{"formula": "Ta16Ru2C9", "sg": "C2/m", "case": "middle pair", "xc": "r2SCAN", "density of electronic states g(E) within roughly 0.4 eV on either side of the Fermi level [states/eV per atom]": 0.365}
{"formula": "Ge₂Si₃C₃", "sg": "Pm", "case": "Al substituting for C (Al_C) (site 1 of 3), 1 in every 12 substituted", "xc": "r2SCAN", "substitution energy E_sub [eV]": 1.10}
{"formula": "Ti₅NbC₂N₄", "sg": "P3m1", "case": "neutral C monovacancy (V_C) (site 2 of 2), 48-atom supercell", "xc": "HSE06", "remark": "doubtful: the cells may differ in a second way, such as a distortion that only some of them made, so their differences needn't come from the stated change", "density of electronic states g(E) within roughly 0.4 eV on either side of the Fermi level [states/eV per atom]": 0.280}
{"formula": "ThSe", "case": "slab model of the (110) surface, thickness ≈ 10 Å, Hf substituted for the outermost Th", "xc": "PBEsol", "mean NN distance [Å]": 2.887, "thickness between the outermost atoms [Å]": 7.528, "minimum distance d_min from a substitution site to any atom in the rest of the slab [Å]": 2.755}
{"formula": "PdSnS", "sg": "Pca2₁", "xc": "HISS", "computed minimum direct band gap [eV]": 0.596}
{"formula": "Sc₃In₂AlN₆", "sg": "P3̄m1", "case": "O substituting for N (O_N) (site 3 of 3), 1 in every 18 substituted", "xc": "HSE06", "computed width of the largest electronic gap close to EF [eV]": 2.655, "computed HOMO-LUMO gap [eV]": 0.000}
{"formula": "Hf₃Sn₂Se₅Te₅", "sg": "P1", "case": "neutral Te monovacancy (V_Te) (site 3 of 5), 30-atom cell, chemical potentials of the pure elements", "xc": "MACE-MPA-0 (machine-learned potential)", "remark": "doubtful: it includes the strain energy of another functional's geometry", "energy of formation [eV]": 1.79}
{"formula": "K₂MnI₅", "sg": "I4mm", "case": "(100) surface plane, 8.3 Å thick layer", "xc": "HSE06", "EA [eV]": 5.63}
{"formula": "scheelite LuVO₄", "xc": "r²SCAN+rVV10", "computed width of the largest electronic gap close to EF [eV]": 2.933, "computed HOMO-LUMO gap [eV]": 2.933, "experiment": "LuVO4 (I41/amd): band gap 3.8 eV (single crystal)"}
{"formula": "MgScZn₃", "sg": "P2₁/m", "case": "neutral Zn monovacancy (V_Zn) (9-fold site), 40-atom cell, chemical potentials of the pure elements", "xc": "r2SCAN", "energy of formation [eV]": 1.11}
{"formula": "zero-dimensional perovskite Cs₄PbBr₆", "sg": "R3̄c", "case": "Au substituting for Pb (Au_Pb), 1 in every 4 substituted", "xc": "HSE06", "substitution energy E_sub [eV]": 2.95}
{"formula": "Ge₈S₃Te₅", "sg": "Pm", "case": "neutral H interstitial (Hᵢ), 32-atom cell, chemical potentials of the pure elements", "xc": "HSE06", "remark": "doubtful: it includes the strain energy of another functional's geometry", "energy of formation [eV]": 1.48}
{"formula": "rock-salt CeSb", "case": "(001) surface plane, 9.4 Å thick layer", "xc": "optPBE-vdW", "electron work function [eV]": 3.73}
{"formula": "CsLaTe₂", "sg": "R3m", "xc": "HSE06", "computed minimum direct band gap [eV]": 2.837, "directionally averaged hole effective mass (harmonic mean) [m_e]": 0.565}
{"formula": "In₄GaNAs₄", "sg": "I4̄", "xc": "HSE03", "computed minimum direct band gap [eV]": 0.215}
{"formula": "Sc₃FeIn₃Ge₂", "sg": "P6̄2m", "case": "(101̄0) surface plane, 18.3 Å thick layer", "xc": "HSE06", "electron work function [eV]": 3.36}